| formula | case | theory | remark | result |
|---|---|---|---|---|
| α-cristobalite SiO2(101) with a surface NH2 density of 4.9 nm⁻² | band of the antisymmetric N-H stretch of NH2 bonded to Si (4 modes per cell) at the reacting site after the step N-H* + HfCl4 → N-HfCl3* + HCl, computational cell 1.6 nm² in area | PBEsol | not checked against measurements; one of several forms of this termination; the product may have lower forms; rough, from few k-points | in-plane IR intensity per cell (x + y) 240 km/mol |
| H/Si(111) at 1 ML coverage (one H atop each surface Si) | band of the bend of SiH bonded to three Si (18 modes per cell), computational cell 1.2 nm² in area | rev-vdW-DF2 | not checked against measurements | out-of-plane IR intensity per cell 0.0 km/mol |